{"compound": "titanium tin oxide Ti₆Sn₇O₂₆", "space_group": "P-42₁m, no. 113", "system": "(001) slab", "method": "DFT (r2SCAN)", "γ_surf [J/m²]": 1.5}
{"compound": "cesium rubidium oxide Cs₄Rb₂O", "space_group": "I4/mmm, no. 139", "method": "DFT (r2SCAN)", "maximum local magnetic moment [Bohr magnetons]": 0.02, "saturation magnetisation μ_0M_s [T]": 0.01, "Fermi-level spin polarization magnitude [%]": 32}
{"compound": "barium metasilicate", "space_group": "P6₃/mmc, no. 194", "method": "hybrid DFT (HSE06)", "calculated E_gap [eV]": 6.7}
{"compound": "AlSi₂C₂N", "space_group": "P3m1, no. 156", "system": "temperature: 300, grain: 20", "method": "r²SCAN+rVV10", "c-axis lattice thermal conductivity at room temperature from the Boltzmann transport equation with r2SCAN [W/mK]": 214.19}
{"compound": "neptunium tungsten oxide NpWO₆", "space_group": "P4/nmm, no. 129", "method": "r²SCAN+U, with HSE06's ε∞", "static dielectric constant κ": 5}
{"compound": "cesium aluminum silicide CsAl₃Si", "space_group": "Pnma, no. 62", "method": "DFT (r2SCAN)", "net spin moment [μ_B/atom]": 0.0}
{"compound": "Tb-Au-In compound TbAu₃In₂", "space_group": "P6₃/mmc, no. 194", "method": "DFT (r2SCAN)", "V/N [Å^3/atom]": 21}
{"compound": "α-quartz germanium oxide", "method": "B3LYP", "net spin moment [μ_B/atom]": 0.0}
{"compound": "Sb3Te2", "space_group": "R-3m", "method": "DFT (r2SCAN)", "charge-current spin polarization Pj (majority spin positive) [%]": 0.00, "minimum plasma energy ħω_p over all directions [eV]": 4.83, "ωp (maximum over directions) [eV]": 5.35, "product of bulk resistivity and electron mean free path [10⁻¹⁶ Ω m²]": 15.1, "resistivity–mean free path product along the most favorable axis [10⁻¹⁶ Ω m²]": 14.6, "(ρλ)_max (worst axis) [10⁻¹⁶ Ω m²]": 16.2}
{"compound": "Be₂GaO₅B", "space_group": "Imma, no. 74", "method": "DFT (r2SCAN)", "ε∞": 3.24, "frequency of the softest optical mode at the Brillouin-zone center [cm-1]": 91, "highest zone-centre phonon wavenumber with the longitudinal-optical (LO) correction [cm-1]": 1453}
{"compound": "tantalum tungsten carbide TaWC", "space_group": "P31m, no. 157", "method": "DFT (r2SCAN)", "density [g/cm³]": 15.97, "formation energy ΔEcp relative to the most competing phases [meV per atom]": 83, "cohesive energy (E_coh) [eV per atom]": 8.22, "density of states at the Fermi energy [per eV per atom]": 0.34}
{"compound": "lanthanum yttrium nitride LaYN₂", "space_group": "R-3m, no. 166", "method": "hybrid DFT (HSE06)", "V/N [Å^3/atom]": 16}